Simulation summary

* carbon diffusion hop along Si⁰–Si¹⁺–O in SiO₂/Si(110) interface model C (entry 47, d(Si–Si) = 2.35 Å, ∠Si–O–Si = 141°) at ε = +3.2%: PET-MAD (a learned potential) E_f (relative to the atom in c-Si) 0.826 eV, hop reaction energy (EFS − EIS) 2.30 eV
* single Ge jump along O-Si-O (central Si in the +4 oxidation state) at the SiO₂-on-Si(001) interface (model A, site no. 18, Si-O-Si bond angles 144° and 154°): r2SCAN (CP2K, relaxed, test path: True) E_f (relative to the atom in c-Si) 2.79 eV, hopping barrier 1.38 eV